Calculated properties

At the r²SCAN level, a (101̄1)-oriented Li₃In₂ surface (space group R3̄m) (slab thickness = 11.7 Å) shows a vacuum work function of 3.4 eV.
At the r2SCAN+D3(BJ) level, a (112̄0)-oriented TiTaW surface (space group P3m1) (slab thickness = 4.5 Å) shows a vacuum work function of 4.6 eV.
At the HSEsol level, a (101)-oriented CaLa₄Y surface (space group P4/mmm) (slab thickness = 10.7 Å) shows a vacuum work function of 2.9 eV.
According to r²SCAN, a sulfur dopant on a selenium site in a sheet of Sn₂Te₂Se (1 of 7 replaced) has a vacuum work function of 4.9 eV.